Simulation summary

We ran DFT-PBEsol on monoclinic ordered Sn0.5Si0.5Ge2N4 (space group Pm) and found that its mean electronic dielectric constant ε∞ is 5.374 and its directionally averaged long-wavelength refractive index is 2.318.
When rhombohedral LuInAl2O6 (space group R3) is calculated with DFT-PBEsol, the mean electronic dielectric constant ε∞ is 4.116, the directionally averaged long-wavelength refractive index is 2.029 and the birefringence (ne − no) is -0.059.
When monoclinic ordered AlAs0.25Sb0.75 (space group Cm) is calculated with DFT-PBEsol (remark: doubtful), the mean electronic dielectric constant ε∞ is 11.71 and the directionally averaged long-wavelength refractive index is 3.422.
When Cs2PdPt2S4 (space group C2/m) is calculated with DFT-PBEsol (remark: doubtful), the mean electronic dielectric constant ε∞ is 6.399 and the directionally averaged long-wavelength refractive index is 2.530.
When tetragonal sodium thiophosphate (space group P-421c) is calculated with DFT-PBEsol, the mean electronic dielectric constant ε∞ is 4.314, the directionally averaged long-wavelength refractive index is 2.077 and the birefringence (ne − no) is -0.010.
When monoclinic Zr3Si3N8 (space group Pm) is calculated with DFT-PBEsol, the mean electronic dielectric constant ε∞ is 6.175 and the directionally averaged long-wavelength refractive index is 2.485.
When cubic SZO is calculated with DFT (LDA), the mean electronic dielectric constant ε∞ is 4.627, the directionally averaged long-wavelength refractive index is 2.151 and the birefringence (ne − no) is 0.000.
When Na2GeO3 (Cmc21) is measured, the refractive index is 1.59 (orthorhombic, at 589 nm, single value). We ran DFT-PBEsol on Na2GeO3 (space group Cmc21) and found that its mean electronic dielectric constant ε∞ is 2.735 and its directionally averaged long-wavelength refractive index is 1.654.
When Mg3ZnSnSiO8 (space group R3m) is calculated with DFT (r2SCAN), the mean electronic dielectric constant ε∞ is 3.397, the directionally averaged long-wavelength refractive index is 1.843 and the birefringence (ne − no) is -0.028.
We ran r²SCAN+D3(BJ)-ATM on triclinic ZrGe2Si3O12 (space group P1) and found that its mean electronic dielectric constant ε∞ is 2.707 and its directionally averaged long-wavelength refractive index is 1.645.
We ran DFT-PBEsol on monoclinic Ba2SeSO6 (space group Pm) and found that its mean electronic dielectric constant ε∞ is 3.387 and its directionally averaged long-wavelength refractive index is 1.840.
We ran DFT-PBEsol on tetragonal ordered NaTa0.5Nb0.5O3 (space group P4/m) and found that its mean electronic dielectric constant ε∞ is 5.785.
We ran DFT-PBEsol on orthorhombic ordered Sn0.5Si0.25Ge0.25O2 (space group Immm) and found that its mean electronic dielectric constant ε∞ is 4.346.
When tetragonal ordered SrZr0.5Ti0.5O3 (space group I4/m) is calculated with r²SCAN+D3(BJ)-ATM, the mean electronic dielectric constant ε∞ is 4.838, the directionally averaged long-wavelength refractive index is 2.200 and the birefringence (ne − no) is 0.015.
In the lab, K2PtCl6 (Fm-3m) shows a refractive index of 1.827 (at 589 nm). We ran DFT-PBEsol on antifluorite potassium hexachloroplatinate(IV) and found that its mean electronic dielectric constant ε∞ is 3.443, its directionally averaged long-wavelength refractive index is 1.855 and its birefringence (ne − no) is 0.000.
We ran DFT (r2SCAN) on orthorhombic ordered TiSi0.5Ge0.5O4 (space group Immm) and found that its mean electronic dielectric constant ε∞ is 5.263 and its directionally averaged long-wavelength refractive index is 2.294.
When cubic ordered Na0.75Li0.25F (space group Pm-3m) is calculated with DFT-PBEsol, the mean electronic dielectric constant ε∞ is 1.919, the directionally averaged long-wavelength refractive index is 1.385 and the birefringence (ne − no) is 0.000.
We ran PBE+D3(BJ) on tetragonal Mg2SnPbO4 (space group I4mm) and found that its mean electronic dielectric constant ε∞ is 5.169 and its directionally averaged long-wavelength refractive index is 2.274.
When orthorhombic TiSiO4 (titanium orthosilicate) (space group Cmmm) is calculated with DFT-PBE (remark: doubtful), the mean electronic dielectric constant ε∞ is 5.736 and the directionally averaged long-wavelength refractive index is 2.395.
When monoclinic K2Y2S3O (space group Pm) is calculated with DFT-PBEsol, the mean electronic dielectric constant ε∞ is 4.663 and the directionally averaged long-wavelength refractive index is 2.159.
We ran DFT-PBE on rhombohedral ordered In0.2Al0.8Sb (space group R3m) (remark: doubtful) and found that its mean electronic dielectric constant ε∞ is 14.52 and its directionally averaged long-wavelength refractive index is 3.811.
When orthorhombic Sc3AlIn2N6 (space group Pmm2) is calculated with DFT-PBEsol (remark: doubtful), the mean electronic dielectric constant ε∞ is 9.077 and the directionally averaged long-wavelength refractive index is 3.013.
We ran DFT-PBEsol on orthorhombic Mg3ZnSO3 (space group Amm2) (remark: doubtful) and found that its mean electronic dielectric constant ε∞ is 4.582 and its directionally averaged long-wavelength refractive index is 2.141.
In experiments on AlSb (F-43m), the electronic permittivity is 9.88 (cubic) and the refractive index is 3.4 (zincblende, 300 K). When AlSb (space group F-43m) is calculated with DFT-PBEsol (remark: doubtful), the mean electronic dielectric constant ε∞ is 11.99 and the directionally averaged long-wavelength refractive index is 3.462.
We ran DFT-PBEsol on B2SbP (space group P-4m2) (remark: doubtful) and found that its mean electronic dielectric constant ε∞ is 11.08 and its directionally averaged long-wavelength refractive index is 3.329.
When triclinic BPSO3 (space group P1) is calculated with DFT-PBEsol, the mean electronic dielectric constant ε∞ is 3.428 and the directionally averaged long-wavelength refractive index is 1.851.
We ran DFT-PBEsol on rhombohedral GaAlS3 (space group R-3) and found that its mean electronic dielectric constant ε∞ is 8.996 and its directionally averaged long-wavelength refractive index is 2.999.
When I-gold(I) bromide is calculated with PBE+D3(BJ), the mean electronic dielectric constant ε∞ is 5.643 and the directionally averaged long-wavelength refractive index is 2.376.
Experiment gives LiNbO3 (R3c) an electronic permittivity of 4.5 (single crystal, at 1060 nm, square of refractive index at 1.06 um). When ilmenite-type lithium niobate (space group R-3) is calculated with DFT-PBEsol, the mean electronic dielectric constant ε∞ is 4.505.
Experimentally, NaCl (Fm-3m) has an electronic permittivity of 2.25 (NaCl structure, square of refractive index) and a refractive index of 1.544 (rocksalt, white light). We ran PBE+D3(BJ) on halite (sodium chloride) and found that its mean electronic dielectric constant ε∞ is 2.547, its directionally averaged long-wavelength refractive index is 1.596 and its birefringence (ne − no) is 0.000.
When tetragonal CeHfO4 (space group P4/mmm) is calculated with DFT-PBE, the mean electronic dielectric constant ε∞ is 6.704 and the directionally averaged long-wavelength refractive index is 2.589.
When Y5In3O12 (space group P1) is calculated with DFT-PBEsol, the mean electronic dielectric constant ε∞ is 4.604 and the directionally averaged long-wavelength refractive index is 2.146.